cubic gallium nitride, +1.6% uniaxial strain along [001] by PBE → ρ_calc 5.876 g cm⁻³, average nearest-neighbor distance ⟨d_NN⟩ 1.974 angstrom, distance from gallium to the closest atom in its first coordination shell 1.974 angstrom, longest Ga bond length in the first coordination shell 1.974 angstrom, average lateral strain -0.529 % [measured: unstrained GaN (zincblende, F-43m): density 6.08 g/cm³]
yttrium monoxide (F-43m), +1% biaxial strain in the (110) plane by PBEsol → ρ_calc 4.863 g cm⁻³, average nearest-neighbor distance ⟨d_NN⟩ 2.263 angstrom, distance from oxygen to the closest atom in its first coordination shell 2.263 angstrom, longest O bond length in the first coordination shell 2.269 angstrom, strain along the (110) plane normal -0.806 %
bcc potassium by PBEsol → ρ_calc 0.919 g cm⁻³ [measured: density 860 kg/m³ (at STP)]
TlRbTe2 (P63/mmc) by PBEsol → ρ_calc 6.227 g cm⁻³, average nearest-neighbor distance ⟨d_NN⟩ 3.210 angstrom, unit-cell parameter a 4.425 angstrom, length of lattice vector c 17.14 angstrom, average distance from the Tl site to its 6 nearest neighbors 3.069 angstrom